First-principles data

At the GGA-PBE level, A15 Mo3Ga in Pm-3n (-1% biaxial strain in the (001) plane) shows a density ρ of 9.826 g/cm^3, an average nearest-neighbor distance of 2.539 angstrom, a shortest bond length from Ga to its first coordination sphere of 2.750 angstrom, a maximum first-shell Ga–neighbour separation r_max of 2.784 angstrom and a strain along the (001) plane normal of 0.614 %.
In experiments on VSi2 (P6422), the density is 4.71 g/cm³ (C40, calculated from X-ray cell) and a = 4.562, c = 6.359 Å (hexagonal, CrSi2 type). At the GGA-PBE level, hexagonal VSi2 shows a density ρ of 4.642 g/cm^3, an average nearest-neighbor distance of 2.489 angstrom, a length of lattice vector a of 4.567 angstrom, a lattice parameter c of 6.363 angstrom and a shortest interatomic distance involving V of 2.506 angstrom.
According to GGA-PBEsol, ordered Sn0.25Si0.75O2 in R3m has a density ρ of 2.343 g/cm^3, an average nearest-neighbor distance of 1.634 angstrom, a length of lattice vector a of 5.440 angstrom, a lattice parameter c of 27.46 angstrom and an average distance from the Sn site to its 4 nearest neighbors of 1.881 angstrom.
According to GGA-PBE, Ru2Cu in I4/mcm has a density ρ of 10.92 g/cm^3, an average nearest-neighbor distance of 2.361 angstrom, a length of lattice vector a of 6.002 angstrom, a lattice parameter c of 4.485 angstrom and an average distance from the Ru site to its 5 nearest neighbors of 2.538 angstrom.
At the GGA-PBEsol level, the Y-Nb-Mo compound YNbMo2 in P2/m shows a density ρ of 8.439 g/cm^3, an average nearest-neighbor distance of 2.736 angstrom, a length of lattice vector a of 2.900 angstrom, a lattice parameter b of 4.395 angstrom, a lattice parameter c of 5.846 angstrom and a lattice parameter β (conventional cell) of 99.30 °.
According to GGA-PBEsol, Ca3TiO5 in I4/mcm has a density ρ of 3.540 g/cm^3, an average nearest-neighbor distance of 2.062 angstrom, a length of lattice vector a of 6.464 angstrom, a lattice parameter c of 11.14 angstrom and an average first-shell bond length around the Ca site of 2.595 angstrom.
At the GGA-PBE level, NbMoCN in P3m1 (ordered P3m1 structure with 62% unlike-atom pairs) shows a density ρ of 8.478 g/cm^3, an average nearest-neighbor distance of 2.175 angstrom, a length of lattice vector a of 5.933 angstrom and a lattice parameter c of 5.522 angstrom.
According to rev-vdW-DF2, the indium lead sulfide InPbS in R-3m has a density ρ of 6.728 g/cm^3, an average nearest-neighbor distance of 2.696 angstrom, a length of lattice vector a of 3.763 angstrom, a lattice parameter c of 42.76 angstrom and an average distance from the S site to its 3 nearest neighbors of 2.525 angstrom.